Computed values

When CaTi₂O₅ (#5) is calculated with r²SCAN (remark: signs depend on the cell's orientation), the second-harmonic coefficient (d22) is -11.4 pm/V, the second-harmonic coefficient (d16) is -1.54 pm/V, the second-harmonic coefficient (d23) is -1.24 pm/V and the second-harmonic coefficient (d14) is 0.13 pm/V.